1H-CaAlSi(11-20) slab, 6.3 Å thick by DFT (r2SCAN) -> work function 4.08 eV
InGaSe2 (R3m), sheet, 1 layer by DFT (r2SCAN) (remark: doubtful: it includes the strain energy of another functional's geometry) -> formation energy -0.65 eV/atom
trigonal Pt₂CuAl₆ (P-3m1, trigonal) by PET-MAD-S 1.6 (machine-learned potential) (remark: without LO-TO splitting) -> highest zone-center phonon frequency 291 cm-1
trigonal VNbCN(11-20) slab (P3m1, trigonal), 8.7 Å thick by DFT-PBE -> work function 3.91 eV